First-principles data

Compound  Functional  Energy above the convex hull [meV per atom]  Cohesive energy per atom [eV/atom]  Crystal density [g/cm3]  experiment
baylissite (K2Mg(CO3)2·4H2O)  r2SCAN+rVV10  0.0  4.46  2.14  density = 2.03 g/cm³ (baylissite, from X-ray cell)